First-principles data

According to DFT-r2SCAN, Sr2Cd2SiGe (space group P4mm) (on the lattice of Sr2Mg2SiGe) has a density of states N(E) averaged over approximately EF ± 0.2 eV of 0.183 states/eV per atom.